PET-OMat-S (machine-learned potential) gives ordered Hf₂TiSi₀.₅Ge₁.₅ (Amm2) a heat of formation of -0.72 eV/atom.
hybrid DFT (HSE06) predicts that CdZn₂STe₂ (Imm2) has a heat of formation of -0.66 eV/atom.
PET-OMat-S (machine-learned potential) gives KMgSbBr₆ (P312) a heat of formation of -1.32 eV/atom.
hybrid DFT (HSE06) predicts that Zr₃C₂N (P-3m1) (remark: doubtful: it includes the strain energy of another functional's geometry) has a heat of formation of -1.35 eV/atom.
mBEEF gives ordered ZrS₁.₅Se₀.₅ (Pmn2₁) (remark: doubtful: it includes the strain energy of another functional's geometry) a heat of formation of -1.66 eV/atom.
PET-OMat-S (machine-learned potential) gives Rb4SbAsSn2H2 (Pm) a heat of formation of -0.32 eV/atom.
hybrid DFT (HSE06) predicts that ordered Cs₀.₂₅Li₀.₇₅Ta₀.₂₅Nb₀.₇₅S₃ (R-3) has a heat of formation of -0.99 eV/atom.
TPSS predicts that Nb₃HfO₈ (Pmmm) (remark: doubtful: it includes the strain energy of another functional's geometry) has a heat of formation of -2.76 eV/atom.
optB86b-vdW gives CuMn₂Sn₂ (Pmma) (remark: doubtful: it includes the strain energy of another functional's geometry) a heat of formation of 0.07 eV/atom.
hybrid DFT (HSE06) predicts that Ti4MoWP4 (P4/m) has a heat of formation of -1.01 eV/atom.
optPBE-vdW predicts that Y6Ni2LiCu3Al6 (P-6) (remark: doubtful: it includes the strain energy of another functional's geometry) has a heat of formation of -0.49 eV/atom.
rVV10 predicts that LaRhAsF (P4/nmm) (remark: doubtful: it includes the strain energy of another functional's geometry) has a heat of formation of -2.04 eV/atom.
DFT (r2SCAN) predicts that InAl₅Sb₅As (Pm) has a heat of formation of -0.29 eV/atom.
DFT (PBEsol) gives FeCoPt (I4mm) a heat of formation of -0.05 eV/atom.
SCAN predicts that Pb₅Sn₃S₈ (Pmm2) (remark: doubtful: it includes the strain energy of another functional's geometry) has a heat of formation of -0.54 eV/atom.
DFT (PBEsol) gives MgZrRhZn (F-43m) a heat of formation of -0.45 eV/atom.
DFT (LDA) predicts that La2SeSTe4 (Amm2) (remark: doubtful: it includes the strain energy of another functional's geometry) has a heat of formation of -1.31 eV/atom.
DFT (PBEsol) gives Ba₂TiSnO₆ (P4/mmm) a heat of formation of -2.74 eV/atom.
PET-OMat-S (machine-learned potential) predicts that WRu₁₂ (Im-3) has a heat of formation of 0.24 eV/atom.
r²SCAN+rVV10 gives WInO4 (P21/c) a heat of formation of -2.05 eV/atom.
DFT (r2SCAN) predicts that YNiB₄ (I4/mmm) has a heat of formation of -0.64 eV/atom.
hybrid DFT (HSE06) gives V₆Co₅Ir (Immm) (remark: doubtful: it includes the strain energy of another functional's geometry) a heat of formation of -0.35 eV/atom.
DFT (PBEsol) gives ordered Hg₀.₅Zn₀.₅Se (Pna2₁) a heat of formation of -0.43 eV/atom.
SevenNet-0 (machine-learned potential) predicts that Ba₂Cu₆P₃ (P-62m) has a heat of formation of -0.48 eV/atom.